formula & system & theory & remark & result \\
\hline
MoOCl4 adsorbed on Si-terminated Mo3Si(110) precovered with 8.9 Si per nm² & 1.35 nm² cell & rev-vdW-DF2 & an adsorbed state may be short-lived; it may split as it lands & shortest bond from adsorbate Mo to surface Si 3.15 Å; shortest bond from adsorbate Cl to surface Si 2.22 Å; shortest bond from adsorbate O to surface Si 1.65 Å; longest Mo-Cl bond length within the adsorbate 2.51 Å; Mo-O bond length within the adsorbate 1.93 Å \\
MoBr3 adsorbed on Si-terminated hexagonal MoSi2(10-11) & - & rev-vdW-DF2 & the surface itself rearranges; some starts fell apart, so it may be short-lived & shortest bond from adsorbate Mo to surface Si 2.30 Å; shortest bond from adsorbate Mo to surface Mo 2.77 Å; shortest bond from adsorbate Br to surface Mo 2.65 Å; shortest bond from adsorbate Br to surface Si 2.38 Å; longest Mo-Br bond length within the adsorbate 2.87 Å \\